Computed values

- α-GeTe [R3m], point defect F_{Te}, optimal growth conditions for forming the defect: r2SCAN+rVV10 with HSE06 band edges charge-state +1 formation energy (EF at the VB maximum) 1.25 eV, charge-state -1 formation energy (EF at the VB maximum) 2.38 eV
- ZrPdCuSi2 [I-4m2], dilute Sb solute: r²SCAN (remark: it replaces Si; with a chemical potential of -0.35 eV for the replaced atom) solution energy referenced to the solute's elemental chemical potential 1.28 eV
- 4H-SnS2 [P63mc], Sb on Sn's site: r2SCAN+rVV10 with HSE06 band edges number of unpaired electrons (q = +1) 0.00, number of unpaired electrons (q = 0) 1, number of unpaired electrons (q = -1) 0.00
- molybdenite (MoS₂) [P6₃/mmc], Ti_{Mo}-Se_{S} pair: HSE06 (remark: shallow levels aren't counted) highest charge state in which the defect is stable 0 e, lowest stable charge state -2 e
- BaGeO₆Te [P6̄c2], point defect N_{O}: HSE06 (+/0) charge transition level above the VBM 1.27 eV, donor ionization energy (+/0) 3.68 eV, acceptor ionization energy (0/-) 2.88 eV, (0/-) charge transition level below the CBM 2.07 eV
- HgSe₃Zn₂(010) [Cc], terminated by HgZnSe over Se: r2SCAN+rVV10 surface energy per unit area 0.43 J m⁻²
- IrF4 [P21/c]: r2SCAN+rVV10 computed smallest direct gap 0.52 eV
- MgO₄Te [P2/c], point defect Vac_{Mg}: r2SCAN with HSE06 band edges (remark: further charges may be stable) ZPL energy for electron capture by the -1 charge state 1.60 eV, relaxation energy for electron capture in charge state -1 1.17 eV, mean phonon energy of the q → q − 1 electron-capture transition with q = -1 62 meV, lower limit of the Huang-Rhys parameter for electron capture at q = -1 18.9, classical energy barrier to non-radiative electron capture by the defect in charge state -1 0.04 eV